Calculated properties

Calculations on the etch step *Zn + *OH + HF(g) + H2O(g) → *Zn-F + H2O(g) + H2O(g) (HF turning OH into H2O, with H2O as the proton's relay) on hydroxylated wurtzite ZnO(10-10), with 3.0 terminal OH, 3.0 bridging OH and 3.0 H2O per nm² (A_cell = 1.34 nm²) with rev-vdW-DF2//r2SCAN+rVV10 (remark: not checked against measurements) yield a co-adsorption energy of both molecules before reaction (negative if bound) of -1.30 eV, a reaction energy (from the separated reactants to the separated products) of -0.29 eV, a reaction energy (from the separated reactants to the adsorbed products, before desorption) of -1.20 eV and a desorption energy of both gaseous products of 0.92 eV.
Calculations on gaseous SbS2 (name: antimony disulfide) with binary-encounter-Bethe (BEB) theory on G0W0 levels//ωB97X-D3(BJ) (remark: not checked against measurements) yield an electron energy at the peak of the ionization cross section of 54 eV.
Calculations on SiH(CH3)3 + CH3CH2OH → SiH(CH3)2(OCH2CH3) + CH4 (gas-phase protonolysis) with PBE0-D3(BJ)//ωB97X-D3(BJ) yield a reaction enthalpy at 298 K of -99.6 kJ/mol.
Calculations on the gas-phase dissociative electron attachment e⁻ + InBr3(NHMe2) → InBr2(NHMe2) + Br⁻ with CCSD(T)//ωB97X-D3(BJ) (remark: not checked against measurements) yield a thermochemical threshold energy at 0 K of 0.28 eV.
With DFT-r2SCAN, we obtain for Ti GB diffusion in bcc Mo (along the Σ3(112)[1-10] STGB) (remark: this method missed its lab check) an energy of the substitutional Ti above the most stable state of Ti there of 0.00 eV and an energy of the pair of substitutional Ti and a vacancy on Mo sites above the most stable state of Ti there of 2.71 eV.
Calculations on the band of the Si-O stretch of OH bonded to Hf and Si (one mode per cell) at the reacting site after the step Hf-O-H* + GaMe3 → Hf-O-GaMe2* + CH4 (earlier: HfCl4 binds at O-H and loses Cl as HCl, then H2O replaces the grafted group's Cl with OH, releasing HCl (three times)) on low-cristobalite SiO2(101) (single-silanol coverage: 4.9 nm⁻²) (1.6 nm² per periodic cell) with rev-vdW-DF2 (remark: such values missed their lab check in r2SCAN+rVV10; the product may have lower forms) yield a harmonic wavenumber of 816 cm-1.
With DFT-r2SCAN, we obtain for a substitutional fluorine impurity (F_O) in an amorphous oxide of Ga and Zn in the atomic ratio 1:5 (E_F − E_CBM = 0, vs. ½F2 and ½O2) (remark: a learned potential made the glass; not checked against measurements) a standard deviation over sites of the formation energy (charge +1) of 0.35 eV.
With r2SCAN+rVV10, we obtain for initially bare Cu2O(111), after replacing 2.4 O per nm² by 2 Cl each (1.24 nm² slab cell) (remark: a rebuilt layer, which a real surface needn't reach; from a provisional projection) a mean ICOHP of the intact back bonds to Cu, O before the modification (surface Cu bonded to 1 Cl of the added atoms) of -1.31 eV and a mean ICOHP of the intact back bonds to Cu, O after the modification (surface Cu bonded to 1 Cl of the added atoms) of -1.16 eV.
With r2SCAN on r2SCAN+rVV10 geometries, we obtain for 2H-MoS2 (P63/mmc) with Nb on 3.12% of the Mo sites (5.8×10²⁰ cm⁻³) (bulk layered crystal, periodic array of neutral dopants, at the undoped r2SCAN+rVV10 lattice, no spin-orbit coupling) (remark: not checked against measurements) an energy of the conduction valley at K relative to the band edge (undoped host) of 0.064 eV and a change on doping in the energy of the conduction valley at K relative to the band edge of 0.007 eV.
With r2SCAN-D4//ωB97X-D3(BJ), we obtain for the gas-phase oxidative addition Rh(acac)(cod) + CH4 → RhH(acac)(CH3)(cod) (acac: acetylacetonate, cod: 1,5-cyclooctadiene) (remark: the same calculation in ωB97M-V missed its lab check on transition metals' reaction enthalpies; a species has a lower, rearranged form) a reaction enthalpy at 298 K of 98.6 kJ/mol.
Calculations on cadmium on the germanium site in alpha-germanium selenide with r2SCAN+rVV10 with HSE06 band edges (remark: a charge may not be stable) yield a zero phonon line (hole capture at charge -1) of 1.04 eV.
Calculations on the etch step (*Ge)2(*GeH)SiF + HF(g) + H2O(g) → (*Ge)(*GeH)SiF2 + *GeH + H2O(g) (HF breaking the Si-Ge back bond, with H2O as the proton's relay) on H/Si0.5Ge0.5(100)-(2×1) at a coverage of one H on each dimer atom (Si site with initial bond lengths Si-F 1.61 Å and Si-Ge 2.38, 2.39, 2.45 Å, breaking the 2.39 Å bond, 1.22 nm² cell) with r2SCAN+rVV10 (remark: one random arrangement of the alloy) yield a zero-point correction to the co-adsorption energy of both molecules before reaction of 0.18 eV and a zero-point correction to the reaction energy (from the separated reactants to the separated products) of 0.01 eV.